Calculated properties

monoclinic zirconium oxide, O-site Se, charge +1, spin 1/2, on the O site with 3 Zr at a mean 2.09 Å, about C1 symmetry, nucleus: Zr with 6 O at 2.05 to 2.28 Å and 1 Se at 2.54 Å, 2.54 Å from the atom with the most spin by r2SCAN on HSE06 geometries (remark: this charge is never the stable one; the isotropic part lacks core polarization; in a test radical the isotropic part was over 25% off the all-electron value) => ⁹¹Zr anisotropic hyperfine coupling constant b (A∥ = a + 2b) -4.92 MHz